Calculated properties

According to harmonic transition-state theory on RPBE//rev-vdW-DF2, the reaction of adsorbed cyclo[C(CHCH₃)CHCHCHCH] with adsorbed O to adsorbed cyclo[C(CHCH₂)CHCHCHCH] and OH on Rh(100) (remark: a lower path, on which other bonds change too, may exist) has a log10 of the forward reaction rate per site in s⁻¹ at unit coverages and 200 °C of 3.4, a log10 of the forward reaction rate per site in s⁻¹ at unit coverages and 300 °C of 5.0, a log10 of the forward reaction rate per site in s⁻¹ at unit coverages and 400 °C of 6.1 and a log10 of the reverse rate coefficient in s⁻¹ per surface site at 300 °C, for unit coverages of the reacting species of 2.9. At the harmonic transition-state theory on r2SCAN+rVV10//rev-vdW-DF2 level, adsorbed Ru(acac)2(CO)₂ → adsorbed Ru(acac)(CO)₂ + adsorbed acac on Ru(0001) pre-covered by O at 5.0 nm⁻² (1.59 nm² cell, acac: acetylacetonate) (remark: the same calculation in rev-vdW-DF2 missed its lab check on clean surfaces' barriers; a lower path may have been missed; DFT didn't follow the whole path; may be too fast, as any rise to the separated fragments isn't counted) shows a base-10 logarithm of the forward reaction rate constant in s⁻¹ at 200 °C of 5.0, a base-10 logarithm of the forward reaction rate constant in s⁻¹ at 300 °C of 6.4 and a base-10 logarithm of the forward reaction rate constant in s⁻¹ at 400 °C of 7.4. At the harmonic transition-state theory on rev-vdW-DF2 level, the reaction Ir(EtCp)(chd)* + O* → Ir(EtCp)* + cyclo[CH(O)CHCH2CH2CHCH]* on Ir(211) precovered with 7.7 O per nm² (1.82 nm² cell, chd: 1,3-cyclohexadiene) (remark: this method missed its lab check on clean surfaces' barriers; an adsorbate's ring lies on the surface, and has nearly left its metal; the barrier may be too high, as the path starts above the reactants' lowest state; the path may rise further; only an estimate, as no saddle converged; may be too fast, as any rise to the separated fragments isn't counted; further bonds break past the saddle) shows a log10 of the forward reaction rate per site in s⁻¹ at unit coverages and 200 °C of -16.9, a log10 of the forward reaction rate per site in s⁻¹ at unit coverages and 300 °C of -11.1 and a log10 of the forward reaction rate per site in s⁻¹ at unit coverages and 400 °C of -7.0. According to harmonic transition-state theory on rev-vdW-DF2, the elementary step CoH(PF₃)₄* → Co(PF₃)₄* + H* on CoSi(100) (Co/Si termination, Cl precoverage 6.4 nm⁻²) (1.56 nm² cell) (remark: this method missed its lab check on clean surfaces' barriers; may be too fast, as any rise to the separated fragments isn't counted) has a base-10 logarithm of the forward reaction rate constant in s⁻¹ at 200 °C of -1.0, a base-10 logarithm of the forward reaction rate constant in s⁻¹ at 300 °C of 1.2, a base-10 logarithm of the forward reaction rate constant in s⁻¹ at 400 °C of 2.7 and a log10 γ (reaction probability per gas-phase collision with the surface, no blocking by the layer, 300 °C) of -12.6. According to harmonic transition-state theory on r2SCAN+rVV10//rev-vdW-DF2, SiI₂N(CH₃)₂* → SiIN(CH₃)₂* + I* on Si-terminated HfSi(210) (b < c < a) (remark: the same calculation in rev-vdW-DF2 missed its lab check on barriers; no saddle, as the path falls straight to the products) has a base-10 logarithm of the forward reaction rate constant in s⁻¹ at 200 °C of 11.3, a base-10 logarithm of the forward reaction rate constant in s⁻¹ at 300 °C of 11.5, a base-10 logarithm of the forward reaction rate constant in s⁻¹ at 400 °C of 11.7 and a log10 of the reverse rate coefficient in s⁻¹ per surface site at 300 °C, for unit coverages of the reacting species of 8.8. At the harmonic transition-state theory on r2SCAN+rVV10//rev-vdW-DF2 level, the surface step Al(C₂H₅)₃(ads) → Al(C₂H₅)₂(ads) + C₂H₅(ads) on Al/Ir-terminated IrAl(110) with a preadsorbed C₂H₅ coverage of 3.9 nm⁻² (1.02 nm² cell) (remark: the same calculation in rev-vdW-DF2 missed its lab check on clean surfaces' barriers; an adsorbed state may be short-lived; it may split as it lands; may be too fast, as any rise to the separated fragments isn't counted) shows a base-10 logarithm of the forward reaction rate constant in s⁻¹ at 200 °C of 10.3, a base-10 logarithm of the forward reaction rate constant in s⁻¹ at 300 °C of 10.6 and a base-10 logarithm of the forward reaction rate constant in s⁻¹ at 400 °C of 10.8. At the harmonic transition-state theory on RPBE//rev-vdW-DF2 level, the elementary step SiH₃OC(CH₃)(CHC(CH₃)(O))(ads) → SiH₂OC(CH₃)(CHC(CH₃)(O))(ads) + H(ads) on NiSi(010) with Ni/Si termination, indexed with axes b < a < c (remark: a lower, chelated state may have been missed; the barrier may be too low, as DFT didn't follow the whole path) shows a base-10 logarithm of the forward reaction rate constant in s⁻¹ at 200 °C of 11.9, a base-10 logarithm of the forward reaction rate constant in s⁻¹ at 300 °C of 12.1 and a base-10 logarithm of the forward reaction rate constant in s⁻¹ at 400 °C of 12.3. According to harmonic transition-state theory on r2SCAN+rVV10//rev-vdW-DF2, the reaction Ru(C6H6)(chd)* → Ru(cyclo[CH2CHCHCHCHCH])(C6H6)* + H* on Al-terminated RuAl(100) precovered with 1.9 CH3CH(CH2)CH3 per nm² (1.61 nm² cell, chd: 1,3-cyclohexadiene) (remark: the same calculation in rev-vdW-DF2 missed its lab check on clean surfaces' barriers; may be too fast, as any rise to the separated fragments isn't counted) has a base-10 logarithm of the forward reaction rate constant in s⁻¹ at 200 °C of 4.1, a base-10 logarithm of the forward reaction rate constant in s⁻¹ at 300 °C of 5.7, a base-10 logarithm of the forward reaction rate constant in s⁻¹ at 400 °C of 6.8 and a log10 γ (reaction probability per gas-phase collision with the surface, no blocking by the layer, 300 °C) of -6.7. According to harmonic transition-state theory on r2SCAN+rVV10//rev-vdW-DF2, CH₃C(CH₃)NH* → CH₃C(CH₂)NH* + H* on Hf/N-terminated HfN(100) (remark: the same calculation in rev-vdW-DF2 missed its lab check on barriers; the barrier may be far too high, as the path may not begin at the reactant's lowest pose) has a base-10 logarithm of the forward reaction rate constant in s⁻¹ at 200 °C of 2.0, a base-10 logarithm of the forward reaction rate constant in s⁻¹ at 300 °C of 4.1, a base-10 logarithm of the forward reaction rate constant in s⁻¹ at 400 °C of 5.5, a log10 of the reverse rate coefficient in s⁻¹ per surface site at 300 °C, for unit coverages of the reacting species of -2.0 and a log10 of the reaction probability per incident gas molecule at 300 °C of 0.0. At the harmonic transition-state theory on RPBE//rev-vdW-DF2 level, the elementary step CH₂CC* + * → CHCC* + H* on NiAl(100) with Al termination shows a base-10 logarithm of the forward reaction rate constant in s⁻¹ at 200 °C of 0.6, a base-10 logarithm of the forward reaction rate constant in s⁻¹ at 300 °C of 2.9, a base-10 logarithm of the forward reaction rate constant in s⁻¹ at 400 °C of 4.5 and a log10 of the reverse rate coefficient in s⁻¹ per surface site at 300 °C, for unit coverages of the reacting species of 0.6. At the harmonic transition-state theory on rev-vdW-DF2 level, the reaction Al(Me-amd)Cl* → AlCl* + Me-amd* on Al/Cu-terminated θ-CuAl2(101) (Me-amd: N,N'-dimethylacetamidinate) (remark: this method missed its lab check on barriers; the surface itself rearranges; DFT didn't follow the whole path) shows a base-10 logarithm of the forward reaction rate constant in s⁻¹ at 200 °C of 6.5, a base-10 logarithm of the forward reaction rate constant in s⁻¹ at 300 °C of 7.3, a base-10 logarithm of the forward reaction rate constant in s⁻¹ at 400 °C of 7.9 and a log10 of the reverse rate coefficient in s⁻¹ per surface site at 300 °C, for unit coverages of the reacting species of 10.4. At the harmonic transition-state theory on RPBE//rev-vdW-DF2 level, the reaction MoOCl4* → MoOCl3* + Cl* on Mo(110) precovered with 8.0 Cl per nm² (1.12 nm² cell) (remark: the layer rearranges into a higher form than its reference, and a lower one may exist; an adsorbed state may be short-lived; only an estimate, as no saddle converged; the reactant is unbound in this method, so this means little) shows a base-10 logarithm of the forward reaction rate constant in s⁻¹ at 200 °C of 3.9, a base-10 logarithm of the forward reaction rate constant in s⁻¹ at 300 °C of 5.4 and a base-10 logarithm of the forward reaction rate constant in s⁻¹ at 400 °C of 6.4. According to harmonic transition-state theory on rev-vdW-DF2, the reaction RuCl2(CO)3* → RuCl2(CO)2* + CO* on Ru/Si-terminated CsCl-type RuSi(110) precovered with 10.3 H per nm² (0.97 nm² cell) (remark: this method missed its lab check on clean surfaces' barriers; may be too fast, as any rise to the separated fragments isn't counted) has a base-10 logarithm of the forward reaction rate constant in s⁻¹ at 200 °C of 7.8, a base-10 logarithm of the forward reaction rate constant in s⁻¹ at 300 °C of 8.6, a base-10 logarithm of the forward reaction rate constant in s⁻¹ at 400 °C of 9.2 and a log10 γ (reaction probability per gas-phase collision with the surface, no blocking by the layer, 300 °C) of 0.0. At the harmonic transition-state theory on rev-vdW-DF2 level, Al(CH₃)₂ClF(ads) → Al(CH₃)ClF(ads) + CH₃(ads) on Al-terminated ZrAl3-type ZrAl₃(110) (remark: this method missed its lab check on barriers) shows a base-10 logarithm of the forward reaction rate constant in s⁻¹ at 200 °C of 2.2, a base-10 logarithm of the forward reaction rate constant in s⁻¹ at 300 °C of 3.8, a base-10 logarithm of the forward reaction rate constant in s⁻¹ at 400 °C of 5.0 and a log10 of the reverse rate coefficient in s⁻¹ per surface site at 300 °C, for unit coverages of the reacting species of 1.9. According to harmonic transition-state theory on r2SCAN+rVV10//rev-vdW-DF2, the elementary step CH₂NH₂* → CH₂NH* + H* on the Al/Cu-terminated η2-CuAl(001) surface, with cell axes ordered b < c < a (remark: the same calculation in rev-vdW-DF2 missed its lab check on barriers) has a base-10 logarithm of the forward reaction rate constant in s⁻¹ at 200 °C of 1.2, a base-10 logarithm of the forward reaction rate constant in s⁻¹ at 300 °C of 3.3, a base-10 logarithm of the forward reaction rate constant in s⁻¹ at 400 °C of 4.8 and a log10 of the reverse rate coefficient in s⁻¹ per surface site at 300 °C, for unit coverages of the reacting species of 5.4. According to harmonic transition-state theory on RPBE//rev-vdW-DF2, the Co–I bond cleavage CoI* → Co* + I* on the Co/Si-terminated (110) face of CoSi₂ has a base-10 logarithm of the forward reaction rate constant in s⁻¹ at 200 °C of 9.6, a base-10 logarithm of the forward reaction rate constant in s⁻¹ at 300 °C of 10.0, a base-10 logarithm of the forward reaction rate constant in s⁻¹ at 400 °C of 10.3 and a log10 of the reverse rate coefficient in s⁻¹ per surface site at 300 °C, for unit coverages of the reacting species of 8.5. At the harmonic transition-state theory on RPBE//rev-vdW-DF2 level, Mo(PF₃)₆* dissociation to Mo(PF₃)₅* + PF₃* on Mo₅Si₃(110)-Si (remark: the reactant is unbound in this method, so this means little) shows a base-10 logarithm of the forward reaction rate constant in s⁻¹ at 200 °C of -3.6, a base-10 logarithm of the forward reaction rate constant in s⁻¹ at 300 °C of -0.6 and a base-10 logarithm of the forward reaction rate constant in s⁻¹ at 400 °C of 1.4. According to harmonic transition-state theory on RPBE//rev-vdW-DF2, SiHCl₃* → SiHCl₂* + Cl* over Si-terminated tetragonal MoSi₂(112) in the presence of 4.0 PF₃ per nm² (1.24 nm² cell) (remark: an adsorbed state may be short-lived; the layer has a lower arrangement that the search missed; the search may have missed a lower arrangement of the layer; only an estimate, as no saddle converged; the reactant is unbound in this method, so this means little) has a base-10 logarithm of the forward reaction rate constant in s⁻¹ at 200 °C of -1.0, a base-10 logarithm of the forward reaction rate constant in s⁻¹ at 300 °C of 1.2 and a base-10 logarithm of the forward reaction rate constant in s⁻¹ at 400 °C of 2.7. According to harmonic transition-state theory on optB88-vdW//rev-vdW-DF2, H transfer to the surface (Si₃H₈* → SiH₃SiHSiH₃* + H*) on the Si-terminated (112) slab of tetragonal WSi₂ with a preadsorbed Cl layer of 8.0 atoms nm⁻² (1.24 nm² cell) (remark: the same calculation in rev-vdW-DF2 missed its lab check on clean surfaces' barriers; the surface itself rearranges; the layer rearranges into a lower form than its reference; the layer has a lower arrangement that the search missed; counts from the reactant's rearranged layer; the top may be too high, as its layer is in a higher form than the reactant's; may include a further rebuilding of the surface) has a base-10 logarithm of the forward reaction rate constant in s⁻¹ at 200 °C of -6.1, a base-10 logarithm of the forward reaction rate constant in s⁻¹ at 300 °C of -3.1 and a base-10 logarithm of the forward reaction rate constant in s⁻¹ at 400 °C of -0.9. According to harmonic transition-state theory on rev-vdW-DF2, hydrogen transfer to the surface (SiH₂I₂* → SiHI₂* + H*) on Si-terminated C54-TiSi₂(111) with an initial Br adatom density of 8.8 nm⁻² (1.36 nm² cell) (remark: this method missed its lab check on clean surfaces' barriers; the surface itself rearranges; the layer rearranges into a lower form than its reference; the layer has a lower arrangement that the search missed; the barrier may be too high, as the path starts above the reactants' lowest state; counts from the reactant's rearranged layer; the top may be too high, as its layer is in a higher form than the reactant's; the search may have missed a lower arrangement of the layer; may include a further rebuilding of the surface; the layer is metastable) has a base-10 logarithm of the forward reaction rate constant in s⁻¹ at 200 °C of -8.4, a base-10 logarithm of the forward reaction rate constant in s⁻¹ at 300 °C of -4.7 and a base-10 logarithm of the forward reaction rate constant in s⁻¹ at 400 °C of -2.1. At the harmonic transition-state theory on RPBE//rev-vdW-DF2 level, the reaction AlH3(N(CH3)3)* → AlH2(N(CH3)3)* + H* on Al-terminated γ-TiAl(110) precovered with 3.7 N(CH3)2 per nm² (1.37 nm² cell) (remark: the layer rearranges into a higher form than its reference, and a lower one may exist; an adsorbed state may be short-lived; may be too fast, as any rise to the separated fragments isn't counted; the reactant is unbound in this method, so this means little) shows a base-10 logarithm of the forward reaction rate constant in s⁻¹ at 200 °C of 12.8, a base-10 logarithm of the forward reaction rate constant in s⁻¹ at 300 °C of 12.9 and a base-10 logarithm of the forward reaction rate constant in s⁻¹ at 400 °C of 12.9. According to harmonic transition-state theory on optB88-vdW//rev-vdW-DF2, the reaction NbBr5* + H* → NbBr4* + HBr* on Si-terminated NbSi2(10-12) precovered with 9.8 H per nm² (1.53 nm² cell) (remark: the same calculation in rev-vdW-DF2 missed its lab check on clean surfaces' barriers; the surface itself rearranges; the layer rearranges into a higher form than its reference, and a lower one may exist; it may split as it lands; the barrier may be too high, as the path starts above the reactants' lowest state; the saddle has no imaginary mode on a rigid slab; may be too fast, as any rise to the separated fragments isn't counted) has a log10 of the forward reaction rate per site in s⁻¹ at unit coverages and 200 °C of -3.9, a log10 of the forward reaction rate per site in s⁻¹ at unit coverages and 300 °C of -0.7 and a log10 of the forward reaction rate per site in s⁻¹ at unit coverages and 400 °C of 1.5. At the harmonic transition-state theory on rev-vdW-DF2 level, the reaction AlH3(N(CH3)3)* → AlH3* + N(CH3)3* on Al/Sc-terminated Al3Sc(111) precovered with 2.5 (MeCp) per nm² (2.03 nm² cell) (remark: this method missed its lab check on clean surfaces' barriers; the surface itself rearranges; the layer rearranges into a higher form than its reference, and a lower one may exist; it may split as it lands; may include a further rebuilding of the surface; may be too fast, as any rise to the separated fragments isn't counted) shows a base-10 logarithm of the forward reaction rate constant in s⁻¹ at 200 °C of 7.0, a base-10 logarithm of the forward reaction rate constant in s⁻¹ at 300 °C of 7.9 and a base-10 logarithm of the forward reaction rate constant in s⁻¹ at 400 °C of 8.6. At the harmonic transition-state theory on optB88-vdW//rev-vdW-DF2 level, the reaction Ir(cyclo[CCH2CH2CHCHCH2CH2CH])(EtCp)* → Ir(EtCp)* + cyclo[CCH2CH2CHCHCH2CH2CH]* on Si-terminated IrSi(011) (axes b < a < c) (remark: the same calculation in rev-vdW-DF2 missed its lab check on barriers; the barrier may be far too high, as the path may not begin at the reactant's lowest pose) shows a base-10 logarithm of the forward reaction rate constant in s⁻¹ at 200 °C of -0.2, a base-10 logarithm of the forward reaction rate constant in s⁻¹ at 300 °C of 2.2, a base-10 logarithm of the forward reaction rate constant in s⁻¹ at 400 °C of 3.9 and a log10 of the reverse rate coefficient in s⁻¹ per surface site at 300 °C, for unit coverages of the reacting species of -4.0. According to harmonic transition-state theory on optB88-vdW//rev-vdW-DF2, the elementary step SiHBr₃* → SiBr₃* + H* on the Si-terminated ZrSi₂(021) surface, axes c < a < b (remark: the same calculation in rev-vdW-DF2 missed its lab check on barriers) has a base-10 logarithm of the forward reaction rate constant in s⁻¹ at 200 °C of 11.2, a base-10 logarithm of the forward reaction rate constant in s⁻¹ at 300 °C of 11.4, a base-10 logarithm of the forward reaction rate constant in s⁻¹ at 400 °C of 11.6, a log10 of the reverse rate coefficient in s⁻¹ per surface site at 300 °C, for unit coverages of the reacting species of 0.3 and a log10 of the reaction probability per incident gas molecule at 300 °C of -0.6.